| Compound | Space group | Case | Theory | Result |
|---|---|---|---|---|
| monoclinic In<sub>6</sub>AlGaN<sub>8</sub> | Cm | - | LDA | formation energy -0.57 eV per atom |
| monoclinic SnPtS<sub>4</sub> | P2/m | isolated sheet, 1L | PET-OMat-S+D3(BJ) (machine-learned potential) | cleavage energy 0.42 J/m² |
| trigonal SnGe | P3m1 | Sb at the Ge position (SbGe) (site 1 of 3), 1/12 substitution | PBEsol | substitution energy 0.32 eV |
| tetragonal LuN (lutetium mononitride) | I4/mmm | Hf at the Lu position (HfLu), 12.5% Hf doping, -0.8% biaxial strain in the (001) plane | PBEsol | density of states within about 0.4 eV of the Fermi level 0.090 states/eV per atom |